Relaxed structures from a DFT study of N on P's site next to a vacancy of P in GaP (F-43m)

They can include metastable forms, forms that only their symmetry keeps from distorting, and reference structures, such as a clean host or a free molecule. Many lattices were held, and may come from another functional. Learned potentials proposed many of the starting structures, and made any amorphous part.

A supercell with the defect (108 Ga, 1 N and 106 P atoms, net moment 1 μB), relaxed in HSE06:
215
Lattice="0 0 16.3558 0 16.3559 0 -16.3559 0 0" pbc="T T T"
Ga -10.895 0.002 0.007
Ga -5.443 0.013 0.013
Ga -0.018 0.02 0.011
Ga -13.63 2.72 0.006
Ga -8.153 2.757 0.01
Ga -16.338 5.425 0.049
Ga -10.906 5.454 0.009
Ga -13.664 8.169 0.047
Ga -10.918 10.909 0.004
Ga -5.477 10.895 0.02
Ga 0 10.86 0.033
Ga -13.643 13.631 0.005
Ga -8.174 13.626 0.005
Ga -2.73 13.624 0.008
Ga -2.744 2.818 0.059
Ga -5.427 5.767 0.256
P -15 1.37 1.373
P -9.526 1.375 1.367
P -4.082 1.385 1.375
P -12.267 4.083 1.367
P -6.787 4.141 1.372
P -15.04 6.81 1.438
P -9.536 6.812 1.363
P -12.273 9.533 1.371
P -6.777 9.47 1.357
P -9.524 12.244 1.365
P -4.087 12.248 1.362
P -15.004 12.25 1.375
P -12.264 14.987 1.37
P -6.807 14.992 1.366
P -1.368 14.992 1.367
P -1.383 4.181 1.455
P -1.349 9.45 1.462
Ga -5.324 7.826 2.384
Ga -8.159 0.013 2.73
Ga -2.726 0.008 2.73
Ga -10.911 2.716 2.731
Ga -0.006 2.749 2.733
Ga -5.406 2.793 2.729
Ga -13.629 5.438 2.735
Ga -8.191 5.43 2.746
Ga -10.902 8.163 2.726
Ga -13.662 10.861 2.734
Ga -8.143 10.858 2.712
Ga -2.759 10.856 2.732
Ga -10.897 13.61 2.726
Ga -5.445 13.618 2.725
Ga -0.019 13.615 2.731
Ga -13.639 16.35 2.73
Ga -2.524 5.762 2.925
Ga -0.13 7.979 2.944
P -4.053 9.3 3.931
P -6.757 6.785 4.021
P -12.292 1.371 4.096
P -6.783 1.396 4.079
P -1.362 1.37 4.091
P -15.046 4.147 4.101
P -9.557 4.074 4.1
P -4.002 4.179 4.06
P -12.269 6.811 4.094
P -15.039 9.484 4.101
P -9.528 9.525 4.079
P -12.279 12.241 4.084
P -6.778 12.215 4.076
P -1.377 12.231 4.083
P -15.002 14.979 4.089
P -9.527 14.986 4.086
P -4.085 14.988 4.086
N -1.275 6.833 4.164
Ga -0.133 5.625 5.319
Ga -2.536 8.001 5.265
Ga -10.905 -0.001 5.448
Ga -5.443 0.009 5.443
Ga -2.724 2.752 5.44
Ga -5.432 5.436 5.436
Ga -8.129 8.154 5.397
Ga -5.39 10.763 5.353
Ga -10.892 10.892 5.442
Ga -13.629 13.621 5.448
Ga -8.151 13.603 5.437
Ga -2.726 13.611 5.442
Ga -0.007 16.352 5.449
Ga -8.17 2.724 5.452
Ga -13.666 2.757 5.455
Ga -10.907 5.449 5.457
Ga -13.627 8.177 5.464
Ga -16.354 10.89 5.46
P -4.016 6.806 6.739
P -15.002 1.365 6.813
P -9.536 1.358 6.814
P -4.08 1.372 6.806
P -12.275 4.089 6.82
P -6.804 4.087 6.808
P -1.356 4.149 6.758
P -15.028 6.817 6.78
P -9.514 6.811 6.789
P -12.257 9.539 6.814
P -6.789 9.512 6.782
P -1.366 9.476 6.75
P -4.091 12.204 6.757
P -14.993 12.261 6.814
P -9.529 12.258 6.805
P -12.267 14.989 6.811
P -6.802 14.986 6.801
P -1.368 14.983 6.811
Ga -0.007 2.762 8.144
Ga -5.399 8.159 8.123
Ga -2.723 10.859 8.128
Ga -5.438 13.601 8.145
Ga -13.632 0.001 8.175
Ga -2.725 0.002 8.172
Ga -10.901 2.725 8.178
Ga -5.447 2.724 8.174
Ga -8.166 5.449 8.168
Ga -2.73 5.445 8.164
Ga -13.661 5.45 8.157
Ga -10.886 8.168 8.161
Ga 0 8.178 8.168
Ga -13.626 10.9 8.175
Ga -8.155 10.887 8.152
Ga -10.897 13.624 8.171
Ga -0.003 13.624 8.175
Ga -8.169 16.347 8.173
P -12.269 1.363 9.543
P -6.809 1.36 9.541
P -1.365 1.384 9.525
P -15.005 4.093 9.544
P -9.533 4.091 9.539
P -4.086 4.088 9.539
P -12.276 6.811 9.518
P -6.787 6.817 9.513
P -1.364 6.811 9.533
P -14.997 9.539 9.536
P -9.528 9.535 9.526
P -4.081 9.529 9.526
P -1.373 12.243 9.517
P -12.265 12.265 9.538
P -6.807 12.26 9.526
P -14.998 14.993 9.54
P -9.537 14.99 9.537
P -4.09 14.988 9.534
Ga -10.902 0 10.904
Ga -5.443 0.014 10.92
Ga -0.006 0.009 10.898
Ga -13.636 2.728 10.905
Ga -8.168 2.727 10.91
Ga -2.73 2.729 10.912
Ga -10.908 5.453 10.895
Ga -5.45 5.452 10.898
Ga -0.017 5.452 10.911
Ga -13.633 8.175 10.895
Ga -8.165 8.171 10.888
Ga -2.726 8.169 10.897
Ga -10.897 10.898 10.895
Ga -5.446 10.895 10.889
Ga -0.004 10.903 10.898
Ga -13.631 13.629 10.903
Ga -8.169 13.628 10.896
Ga -2.723 13.623 10.895
P -15.003 1.367 12.274
P -9.537 1.363 12.269
P -4.099 1.406 12.31
P -12.268 4.091 12.269
P -6.809 4.099 12.278
P -1.38 4.095 12.288
P -14.996 6.809 12.271
P -9.543 6.818 12.264
P -4.09 6.815 12.267
P -12.274 9.539 12.26
P -6.814 9.543 12.259
P -1.365 9.533 12.267
P -15.002 12.267 12.269
P -9.54 12.269 12.26
P -4.089 12.26 12.267
P -12.27 14.994 12.268
P -6.809 14.993 12.269
P -1.372 15 12.275
Ga -13.636 -0.001 13.634
Ga -8.167 0.009 13.635
Ga -10.902 2.726 13.633
Ga -0.011 2.729 13.644
Ga -13.631 5.449 13.64
Ga -8.178 5.455 13.638
Ga -16.353 8.18 13.631
Ga -10.923 8.174 13.633
Ga -5.476 8.159 13.62
Ga -13.633 10.904 13.631
Ga -8.184 10.903 13.626
Ga -2.718 10.902 13.628
Ga -10.902 13.633 13.63
Ga -5.448 13.63 13.635
Ga -0.008 13.625 13.642
Ga -2.728 0.026 13.651
Ga -5.441 2.808 13.713
Ga -2.764 5.442 13.655
P -12.266 1.359 14.996
P -6.806 1.378 15.007
P -1.39 1.413 15.034
P -14.994 4.087 15.002
P -9.541 4.093 14.998
P -12.29 6.817 15.017
P -6.829 6.833 15.008
P -1.354 6.775 15.01
P -14.995 9.529 15.005
P -4.115 9.53 14.997
P -9.569 9.554 14.982
P -1.363 12.239 15.02
P -12.277 12.274 14.994
P -6.814 12.261 14.991
P -15.011 15.002 15.004
P -9.533 14.995 14.996
P -4.086 14.996 15.001
P -4.139 4.243 15.145
Ga -2.598 8.29 16.25
Ga -8.202 8.202 16.336
